Simulation summary

Formula, Space group, Case, Theory, Remark, γ_surf [J/m²]
IrCs2OCl5 (001) surface, "Cmcm, orthorhombic", 17.3 Å film, DFT-HSE06, -, 0.07
La2Pd6B, R-3m, "(0001) surface, 20.5 Å film", SevenNet-0 (machine-learned potential), doubtful, 0.72
PdCa3Ba (10-10) surface, "P63/mmc, hexagonal", 21.1 Å film, DFT-PBEsol, -, 0.41
Ag2SnTe3, Fdd2, "(010) surface, 6.8 Å film", HISS, doubtful: it includes the strain energy of another functional's geometry, 0.35
PbAgCe (10-10) surface, "P63mc, hexagonal", 4.2 Å film, DFT-r2SCAN, doubtful: it includes the strain energy of another functional's geometry, 1.04
AlAg2Pd2 (110) surface, "I4/mmm, tetragonal", 6.1 Å film, DFT-HSE06, doubtful: it includes the strain energy of another functional's geometry, 1.15
RhNi4, I4/m, "(110) surface, 11.9 Å film", DFT-r2SCAN, -, 2.59
Mo2W4C3 (010) surface, "Cm, monoclinic", 13.5 Å film, DFT-PBEsol, -, 3.49
B4PAs2Sb, Cm, "(010) surface, 3.4 Å film", PBEsol+D3(BJ), doubtful: it includes the strain energy of another functional's geometry, 1.49
WTa2Zr2C5 (100) surface, "C2/m, monoclinic", 18.4 Å film, PET-MAD-S 1.6 (machine-learned potential), -, 3.49
TiV2C2, R-3m, "(11-20) surface, 8.8 Å film", MACE-MPA-0 (machine-learned potential), -, 2.90
Pd2Te2SeS, P21, "(100) surface, 12.2 Å film", DFT (LDA), doubtful: it includes the strain energy of another functional's geometry, 0.54